{"formula": "Fe4CoPt2Ni", "sg": "P4mm", "case": "(110) surface, 5.7 Å film", "xc": "r2SCAN", "vacuum work function [eV]": 4.83}
{"formula": "HfTaGe", "sg": "I4/mmm", "case": "(001) surface, 14.6 Å film", "xc": "r2SCAN", "vacuum work function [eV]": 3.18}
{"formula": "MgCuSb(10-10) surface", "sg": "P6₃mc", "case": "11.2-Å-thick slab", "xc": "MS0", "remark": "doubtful", "vacuum work function [eV]": 4.35}
{"formula": "rammelsbergite (NiAs₂)", "sg": "Pnnm", "case": "(100) surface plane, 7.1-Å-thick slab", "xc": "PBEsol", "vacuum work function [eV]": 4.87}
{"formula": "ScHf₂N₃(10-10) surface", "sg": "P-3m1", "case": "8.2-Å-thick slab", "xc": "r2SCAN", "vacuum work function [eV]": 4.13}
{"formula": "Ti₂MoAu(110) surface", "sg": "P4/mmm", "case": "4.5-Å-thick slab", "xc": "r2SCAN+SOC", "vacuum work function [eV]": 4.27}
{"formula": "Ta₅Ru", "case": "(010)-oriented slab, t_film ≈ 14 Å, surface ∥ parent {110}_cubic, outermost Ta → Hf", "xc": "AM05", "vacuum work function [eV]": 3.98}
{"formula": "RuI3", "sg": "R-3", "case": "sheet, 5 layers", "xc": "rVV10", "vacuum work function [eV]": 5.44}